DFT results

[ωB97X-D3(BJ)] reactant complex of the gas-phase ligand exchange Ru(CH3)Cp(CO)2 + Zn(C2H5)2 → Ru(C2H5)Cp(CO)2 + Zn(C2H5)(CH3), S = 0: separation of the zinc and carbon atoms between which the reaction forms a bond = 5.08 Å, MBO(Zn–C) for the bond formed during the reaction = 0.00